Calculated properties

dimerized Ge(100) (2×1) with a single Cl chemisorbed on every dimer atom, recoil ejection of GeCl from the surface, GeCl recoiling as a unit along the outward normal, bound to the surface by 3 Ge–Ge bonds, its Ge initially 2.03 Å below the uppermost atom, 1.28 nm² supercell at 0 K
functional: r2SCAN molecular dynamics
remark: this method missed its lab check on differences between elements' cohesive energies; the threshold for a recoil of one of its atoms alone could be quite different
threshold recoil energy: 6.32 eV
ratio of the threshold recoil energy to the frozen-atom removal energy: 1.31